DFT results

[LDA] ordered InSe₀.₅S₀.₅, isolated sheet, +2.4% in-plane biaxial strain: elastic strain energy = 8.437 meV/atom, mean normal membrane stress (tension positive) = 1.740 N/m
[rigid-ion Morse (force field)] tetragonal CaTiO3 (I4/mcm), +2.4% biaxial strain in the (001) plane, other dimensions held: elastic strain energy = 14.60 meV/atom, mean in-plane stress σ∥ (positive = tensile) = 8.127 GPa
[r2SCAN] orthorhombic Ta₂O₅ (tantala) (Cmmm), +2.25% equibiaxial strain in (001), other strain components zero: elastic strain energy = 24.85 meV/atom, mean in-plane stress σ∥ (positive = tensile) = 12.09 GPa
[SevenNet-l3i5+D3(BJ) (machine-learned potential)] GaS (gallium(II) sulfide), isolated sheet, uniaxial ε = +0.8% along the shortest lattice translation: elastic strain energy = 0.320 meV/atom, uniaxial stress (tension positive) = 0.457 N/m